Simulation summary

When VPtGa in P63/mmc is calculated with DFT-HSE06 (remark: not the ground state; doubtful), the min. optical phonon freq. at Γ (imag. as negative) is 72.87 1/cm.
We ran PET-OMat-S (machine-learned potential) on In1 La1 Zn2 in #225 and found that its min. optical phonon freq. at Γ (imag. as negative) is 101.3 1/cm.
We ran MACE-MPA-0 (machine-learned potential) on Ta5Fe in P4/mmm and found that its min. optical phonon freq. at Γ (imag. as negative) is 58.11 1/cm.
We ran MACE-MPA-0 (machine-learned potential) on Al1 In2 N2 P1 in #156 and found that its min. optical phonon freq. at Γ (imag. as negative) is 52.35 1/cm.
We ran MACE-MPA-0 (machine-learned potential) on La6Al2NO in Fm-3m and found that its min. optical phonon freq. at Γ (imag. as negative) is 22.80 1/cm.
We ran SevenNet-0 (machine-learned potential) on Al1 Mn1 O3 in #148 (remark: not the ground state) and found that its min. optical phonon freq. at Γ (imag. as negative) is -156.2 1/cm.
We ran PET-OMat-S (machine-learned potential) on Al5 Cu2 Ni2 Rh1 in #99 and found that its min. optical phonon freq. at Γ (imag. as negative) is 78.95 1/cm.
When Sc2NiVO6 in R3 is calculated with MACE-MPA-0 (machine-learned potential), the min. optical phonon freq. at Γ (imag. as negative) is 114.3 1/cm.
When Au1 Mg2 Sc2 in #139 is calculated with DFT (LDA), the min. optical phonon freq. at Γ (imag. as negative) is 73.41 1/cm.
We ran DFT (LDA) on In1 Ir1 Mg1 Zr1 in #216 and found that its min. optical phonon freq. at Γ (imag. as negative) is 139.2 1/cm.
When Mo1 S8 Ti2 Zr1 in #10 is calculated with r²SCAN+rVV10 (remark: doubtful), the min. optical phonon freq. at Γ (imag. as negative) is 34.19 1/cm.
We ran DFT-r2SCAN on Ag2 I4 Mg1 in #65 and found that its min. optical phonon freq. at Γ (imag. as negative) is 29.98 1/cm.
When CsInSnF6 in P312 is calculated with SevenNet-l3i5 (machine-learned potential), the min. optical phonon freq. at Γ (imag. as negative) is -38.54 1/cm.
When AgAu3Bi4O8 in R-3m is calculated with DFT-PBEsol, the min. optical phonon freq. at Γ (imag. as negative) is -152.6 1/cm.
We ran DFT-r2SCAN on NiCo2TiO6 in R3 and found that its min. optical phonon freq. at Γ (imag. as negative) is -246.7 1/cm.
When Ca2SiSe4 in Cmmm is calculated with SevenNet-l3i5 (machine-learned potential), the min. optical phonon freq. at Γ (imag. as negative) is -43.60 1/cm.
When Cd5 Mg1 Se2 Te4 in #156 is calculated with GAM, the min. optical phonon freq. at Γ (imag. as negative) is 13.65 1/cm.
We ran PET-OMat-S+D3(BJ) (machine-learned potential) on Ag2 Hf1 O6 Se1 in #225 and found that its min. optical phonon freq. at Γ (imag. as negative) is -170.6 1/cm.
When Mg3 S1 Se2 in #156 is calculated with PET-OMAD-S (machine-learned potential), the min. optical phonon freq. at Γ (imag. as negative) is 28.59 1/cm.
When Ni1 Pd1 Rh4 Zr2 in #65 is calculated with PET-OMat-S (machine-learned potential), the min. optical phonon freq. at Γ (imag. as negative) is 111.9 1/cm.
When Bi2 Ca1 In2 in #194 is calculated with MACE-MPA-0 (machine-learned potential), the min. optical phonon freq. at Γ (imag. as negative) is 21.98 1/cm.
When ordered Si0.5Ge0.4Sn0.1 in #44 is calculated with GFN1-xTB (tight binding), the min. optical phonon freq. at Γ (imag. as negative) is 37.37 1/cm.
When Ag1 Co1 Nb4 W2 in #166 is calculated with DFT-PBEsol, the min. optical phonon freq. at Γ (imag. as negative) is 99.35 1/cm.
When Al1 In1 Lu1 Zr1 in #99 is calculated with DFT-PBEsol, the min. optical phonon freq. at Γ (imag. as negative) is 85.47 1/cm.